Simulation summary

Bi on Ti's site at the top of the slip by 1/3[-12-10] on (10-10) in Ti (space group P6₃/mmc, No. 194) was studied in RPBE on r²SCAN geometries (remark: not checked against measurements), where its segregation energy at the site closest to the fault plane (negative = bound) equals -0.175 eV and its segregation energy at the lowest-energy site near the fault (negative = bound) equals -0.433 eV.
Within RPBE on rescaled rev-vdW-DF2 geometries, H in place of one Co atom 3.0 Å below the Co/Si-terminated CoSi(100) surface (H sits at the side of the vacancy, whose formation is included) (remark: the same calculation in rev-vdW-DF2 missed its lab check on pure metals) is found to have an energy change on moving the impurity to this site from an equivalent site 4.3 Å below the surface of -0.10 eV.
Within r²SCAN+rVV10 on rescaled rev-vdW-DF2 geometries, Ta in place of one Al atom in the top plane of the Al-terminated NiAl(100) surface (remark: the same calculation in rev-vdW-DF2 missed its lab check on pure metals) is found to have an energy change on moving the impurity to this site from an equivalent site 5.7 Å below the surface of 0.00 eV.
O on P's site at the coherent twin boundary on (111) in B1 P1 (space group F4̄3m, No. 216) (a rotation twin, charge +1) was studied in PBEsol on r²SCAN geometries (remark: not checked against measurements), where its dopant segregation energy at the site closest to the fault plane, taken from the side of the polar fault with the lower dopant energy, negative values meaning segregation is favored equals 0.070 eV and its minimum segregation energy over sites near the planar fault, for the side of the polar fault on which the defect has the lower energy, negative if bound to the fault equals 0.007 eV.
Within r²SCAN+rVV10 on rescaled rev-vdW-DF2 geometries, one Ni dopant at a first-layer Mo lattice site of the Mo(100) slab (remark: the same calculation in rev-vdW-DF2 missed its lab check on pure metals; reference state: run without spin, though it may be magnetic) is found to have an energy change on moving the impurity to this site from an equivalent site 4.6 Å below the surface of -1.64 eV.
substitutional Mg at the Si site 2.6 Å below the Si/Ti-terminated Ti₅Si₃(0001) surface was studied in rev-vdW-DF2 (remark: this method missed its lab check on pure metals; run without spin, though it may be magnetic; reference state: run without spin, though it may be magnetic), where its energy change on moving the impurity to this site from an equivalent site 5.1 Å below the surface equals -0.16 eV.
Within rev-vdW-DF2, a single Ta-for-Co substitution in the surface plane of CoSi₂(110) with mixed Co/Si termination (remark: this method missed its lab check on pure metals; reference state: metastable, as the impurity lies lower away from the site) is found to have an energy change on moving the impurity to this site from an equivalent site 3.8 Å below the surface of -1.08 eV.
Cu on Cd's site at the I2 stacking fault on (0001) in Cd1 Se1 (space group P6₃mc, No. 186) (charge -1) was studied in HSE06 on r²SCAN geometries (VASP) (remark: not checked against measurements; uncertain by about 0.01 eV from the potential step across the fault), where its dopant segregation energy at the site closest to the fault plane, taken from the side of the polar fault with the lower dopant energy, negative values meaning segregation is favored equals 0.007 eV and its minimum segregation energy over sites near the planar fault, for the side of the polar fault on which the defect has the lower energy, negative if bound to the fault equals 0.003 eV.
Os on Pt's site at the top of the slip by 1/6[11-2] on (111) in Pt (space group Fm3̄m, No. 225) was studied in RPBE on r²SCAN geometries (remark: not checked against measurements), where its segregation energy at the site closest to the fault plane (negative = bound) equals 0.023 eV and its segregation energy at the lowest-energy site near the fault (negative = bound) equals -0.034 eV.